Calculated properties

According to r²SCAN, Sc₃O₄ (space group C2/m) has an energy of formation of -3.59 eV/atom.
At the r²SCAN level, AuMg₂ (space group Pnma) shows an energy of formation of -0.52 eV/atom.